Simulation summary

crystal	space group	case	method	remark	highest zone-center phonon frequency [cm-1]
CuNiZr	I4mm	using the TiNiCu cell parameters	DFT-r2SCAN	without LO-TO splitting	300